Simulation summary

compound  symmetry  case  functional  result  lab value
hexagonal YZr3N4  P63/mmc, No. 194  -  r2SCAN  modulus of rigidity (G) 159 GPa; modulus of elasticity 390 GPa  -
triclinic GdGe39SbTe8Se31  P1, No. 1  -  HSE06  calculated bandgap 1.08 eV  -
tetragonal zinc tin nitride  P-4m2, No. 115  -  r2SCAN+rVV10  V/N 13.4 Å3/atom  -
orthorhombic LaSc2O4  Cmcm, No. 63  neutral vacant O site, O-rich chemical potentials  r2SCAN  formation enthalpy 6.71 eV  -
orthorhombic bismuth sulfide  -  neutral vacant S site  r2SCAN+rVV10  change in net spin moment caused by a single vacancy 0.00 Bohr magnetons  -
rock-salt zinc oxide  Fm-3m, No. 225  -  r2SCAN  modulus of rigidity (G) 75 GPa; modulus of elasticity 198 GPa  ZnO (P63mc): Young's modulus = 119 GPa (ceramic, 298 K, 0.5% porosity); ZnO (hexagonal, P63mc): shear modulus = 45 GPa (293 K, polycrystal average from single-crystal data)
tetragonal BaMn4FeGe2Sb  P4mm, No. 99  -  r2SCAN  modulus of rigidity (G) 37 GPa; modulus of elasticity 93 GPa  -
rhombohedral Na3Y4AgSe2S6  R-3m, No. 166  -  r2SCAN  ΔH_f -1.94 eV per atom  -